Calculated properties

| crystal | symmetry | case | functional | calculated smallest direct gap [eV] | experiment |
|---|---|---|---|---|---|
| ZrSnO4 | #141 | (001)-oriented surface, slab thickness = 3.4 Å | PBEsol | 0.784 | - |
| ST12 germanium | - | (001)-oriented surface, slab thickness 8.8 Å, H-passivated | LDA | 1.515 | - |
| B2O3 (diboron trioxide) | #167 | two-dimensional crystal, 2 ML | HSE06@PBE | 7.472 | - |
| Ge2Si | #119 | - | HSE03 | 0.976 | - |
| CaFI | #194 | (11-20)-oriented surface, slab thickness = 11.0 Å | HSE06@PBE | 4.722 | - |
| ilmenite-type LiTaO3 | R-3 | (11-20) surface, 5.3 Å film | AM05 | 4.069 | bulk LiTaO3 (R3c): smallest direct gap 4.9 eV (298 K) |
| wurtzite aluminium nitride | #186 | - | PBE+D3 | 4.065 | band gap 6.28 eV (hexagonal, 0 K) |
| rock-salt LiCl | Fm-3m | - | PBE | 6.290 | band gap 9.4 eV (rock salt, mostly low-temperature values) |